First-principles data

Task: estimate the r2SCAN meta-GGA result for a Ga atom (bonded to 4 O; 3.76 Å from the defect) at an O vacancy with one H 2.8 Å away (charge -1; as H on metal; the missing O was bonded to 3 Ga; the metals nearest to the vacant site are Ga at 1.5 Å, Ga at 1.6 Å, Ga at 2.3 Å, Ga at 2.9 Å and Ga at 3.1 Å) in amorphous ternary oxide containing gallium and zinc in a mole ratio of 5 to 1 (remark: such values missed their lab check; a learned potential made the glass; metals trap two of the electrons).
Answer: quadrupole coupling C_Q of ⁷¹Ga 24.1 MHz and field-gradient asymmetry η 0.06

Task: estimate the HSE06 on r2SCAN geometries result for a Ga atom (bonded to 4 O; 3.96 Å from the defect) at an O vacancy (charge 0; the missing O was bonded to 4 In; nearest metals In at 1.8 Å, In at 1.9 Å, In at 2.4 Å, In at 2.5 Å and Ga at 3.5 Å) in amorphous ternary oxide containing indium and gallium in a mole ratio of 2 to 1 (remark: such values missed their lab check; a learned potential made the glass).
Answer: quadrupole coupling C_Q of ⁷¹Ga -25.3 MHz

Q: What does HSE06 on r2SCAN geometries give for a Ga atom (bonded to 4 O; 3.42 Å from the defect) at an O vacancy holding one H (charge +1; as H on metal; the missing O was bonded to 2 Ga and 1 Zn; nearest metals Ga at 2.1 Å, Zn at 2.4 Å, Ga at 2.5 Å, Ga at 2.6 Å and Zn at 3.2 Å) in amorphous ternary oxide containing gallium and zinc in a mole ratio of 2 to 1 (remark: such values missed their lab check; a learned potential made the glass)?
A: The quadrupole coupling C_Q of ⁷¹Ga is 21.5 MHz.

Task: estimate the LAK on r2SCAN geometries result for a Ga atom (bonded to 4 O; 3.20 Å from the defect) at an O vacancy holding one H (charge +1; as H on metal; the missing O was bonded to 1 In and 2 Ga; nearest metals Ga at 1.8 Å, Ga at 1.9 Å, In at 2.4 Å, Ga at 3.2 Å and Ga at 3.5 Å) in amorphous In-Ga-Zn oxide (In:Ga:Zn = 1:4:1) (remark: such values missed their lab check; a learned potential made the glass).
Answer: quadrupole coupling C_Q of ⁷¹Ga -13.8 MHz

Task: estimate the HSE06 on r2SCAN geometries result for a Ga atom (bonded to 5 O; 3.27 Å from the defect) at interstitial H (charge -1; as H on metal; nearest metals Ga at 1.9 Å, In at 1.9 Å, Ga at 3.0 Å, Ga at 3.2 Å and Ga at 3.3 Å) in amorphous In-Ga-Zn-O (In:Ga:Zn = 2:3:1) (remark: such values missed their lab check; a learned potential made the glass; usually not the lowest form at this charge).
Answer: quadrupole coupling C_Q of ⁷¹Ga 9.0 MHz

Q: What does HSE06 on r2SCAN geometries give for a Ga atom (bonded to 4 O; 3.24 Å from the defect) at interstitial H (charge +1; as a hydroxyl; nearest metals Ga at 2.4 Å, Ga at 2.6 Å, Ga at 2.9 Å, Ga at 2.9 Å and In at 3.1 Å) in amorphous ternary oxide containing indium and gallium in a mole ratio of 1 to 5 (remark: such values missed their lab check; a learned potential made the glass; includes a lasting rearrangement of the glass)?
A: The quadrupole coupling C_Q of ⁷¹Ga is 19.0 MHz.

Task: estimate the r2SCAN meta-GGA result for a Ga atom (bonded to 4 O and 1 H; to 4 O without the defect; 1.73 Å from the defect) at interstitial H (charge -1; as H on metal; nearest metals Zn at 1.6 Å, Ga at 1.7 Å, Ga at 3.5 Å, In at 3.5 Å and In at 3.6 Å) in amorphous In-Ga-Zn oxide (In:Ga:Zn = 1:1:2) (remark: such values missed their lab check; a learned potential made the glass; usually not the lowest form at this charge).
Answer: quadrupole coupling C_Q of ⁷¹Ga 9.8 MHz and field-gradient asymmetry η 0.16

Q: What does r2SCAN meta-GGA give for a Ga atom (bonded to 5 O; 3.83 Å from the defect) at interstitial H (charge +1; as a hydroxyl; nearest metals Ga at 2.4 Å, Ga at 2.5 Å, Ga at 2.5 Å, Ga at 2.6 Å and In at 3.2 Å) in amorphous In-Ga oxide (In:Ga = 1:1) (remark: such values missed their lab check; a learned potential made the glass)?
A: The quadrupole coupling C_Q of ⁷¹Ga is 16.7 MHz and the field-gradient asymmetry η is 0.28.

Q: What does HSE06 on r2SCAN geometries give for a Ga atom (bonded to 4 O at 1.83 to 1.90 Å) in amorphous Ga$_{2}$O$_{3}$ (a-Ga$_{2}$O$_{3}$) (defect-free, quenched sample 5) (remark: such values missed their lab check; a learned potential made the glass)?
A: The quadrupole coupling C_Q of ⁷¹Ga is 8.6 MHz.

Task: estimate the r2SCAN meta-GGA result for a Ga atom (bonded to 4 O at 1.81 to 1.93 Å) in amorphous In-Ga oxide (In:Ga = 1:2) (defect-free, quenched sample 8) (remark: such values missed their lab check; a learned potential made the glass).
Answer: quadrupole coupling C_Q of ⁷¹Ga -26.7 MHz and field-gradient asymmetry η 0.84

Q: What does HSE06 on r2SCAN geometries give for a Ga atom (bonded to 4 O; 3.82 Å from the defect) at an O vacancy holding one H (charge +1; as H on metal; the missing O was bonded to 2 Ga and 1 Zn; nearest metals Ga at 1.8 Å, Zn at 2.1 Å, Ga at 2.8 Å, Zn at 2.9 Å and Ga at 3.2 Å) in amorphous ternary oxide containing gallium and zinc in a mole ratio of 1 to 1 (remark: such values missed their lab check; a learned potential made the glass)?
A: The quadrupole coupling C_Q of ⁷¹Ga is -13.6 MHz.